DFT results

Compound	Method	Shortest interatomic distance across the interface [Å]	Interface dipole [eV]
Pm-3m ZrRu(110) on Fm-3m MnO(100)	r²SCAN+rVV10	2.17	1.53